First-principles data

- orthorhombic O4 Pt1 Sr2 in No. 65: DFT (PBEsol) isotropic aggregate VS 2.670 km s⁻¹, ΘD (elastic) 348.0 K